Q: What does r2SCAN meta-GGA give for Co3H [P6322]?
A: The ρ is 8.74 g cm⁻³, the cohesion energy is 4.07 eV/atom and the DOS at EF is 0.557 per eV per atom.

Q: What does r2SCAN meta-GGA give for trigonal SrGeTeO6 [P312]?
A: The ε_elec from r2SCAN is 3.22.

Q: What does r2SCAN meta-GGA give for hexagonal KCrO2 [P63/mmc]?
A: The largest atom-resolved magnetic moment is 2.44 μ_B, the magnetisation μ0M is 0.00 T and the energetic preference for ferromagnetism over the lowest-lying alternative ordering is -12 meV per magnetic atom.

Q: What does DFT (PBE) give for Cs2SiF6 [Fm-3m]?
A: The ρ is 3.60 g cm⁻³, the energy above the convex hull of competing phases is -82 meV/atom and the cohesion energy is 4.60 eV/atom.

Q: What does HSE06 hybrid DFT give for monoclinic ScHfTi2N5 [Cm]?
A: The calculated min. direct gap is 1.95 eV.

Task: estimate the r2SCAN meta-GGA result for monoclinic K2BaHfO4 [P2/c].
Answer: ε_elec from r2SCAN 3.38

Q: What does r2SCAN meta-GGA give for Cu2Ge2Te3 [R-3m]?
A: The heat of formation is 0.03 eV/atom.

Q: What does DFT (PBE) give for VWB [Cmcm]?
A: The ρ is 11.81 g cm⁻³, the energy above the convex hull of competing phases is 55 meV/atom, the cohesion energy is 7.19 eV/atom and the DOS at EF is 0.36 per eV per atom.